Calculated properties

| crystal | system | theory | remark | ¹¹⁵In NQCC (C_Q) [MHz] | η_Q |
|---|---|---|---|---|---|
| amorphous In-Ga-Zn-O (In:Ga:Zn = 2:1:1) | In atom (bonded to 6 O; 3.91 Å from the defect) at an O vacancy (charge 0; the missing O was bonded to 1 In, 1 Ga and 1 Zn; nearest metals Zn at 1.5 Å, Ga at 1.7 Å, In at 2.1 Å, Ga at 2.9 Å and Zn at 3.5 Å) | DFT-r2SCAN | such values missed their lab check, which had only other elements; a learned potential made the glass | 97 | 0.04 |